Simulation summary

compound, symmetry, system, functional, 0–0 transition energy for electron capture starting from charge state 0 [eV], structural relaxation energy after a defect of charge 0 captures an electron [eV]
triclinic RbSbS2, "P-1, no. 2", H_i, r2SCAN+rVV10 with HSE06 band edges, 1.36, 1.14